Calculated properties

According to HSE06, CuZnHgBS4 [I-4] (remark: doubtful: the cell and its end members may not have kept one structure) has a mixing enthalpy with respect to I-4 CuHg<sub>2</sub>BS<sub>4</sub> and I-4 CuZn<sub>2</sub>BS<sub>4</sub> of -13.32 meV atom⁻¹.